Calculated properties

r²SCAN run on VO2(B) (C2/m) finished: near-Fermi-level density of states (DOS, window half-width ≈ 0.4 eV) = 0.302 states/eV per atom, spin polarization ratio near the Fermi energy = 99.98 %, largest on-site spin moment = 1.031 μB